{"formula": "cubic perovskite PbSnO3", "xc": "RPBE", "remark": "doubtful: the gap is so narrow that the bands may be inverted", "reciprocal of the direction-averaged inverse hole effective mass [m0]": 1.642}
{"formula": "Sc2Ti2O7", "sg": "C2/m, monoclinic", "xc": "DFT (PBEsol)", "remark": "doubtful", "m_e* [m0]": 2.81}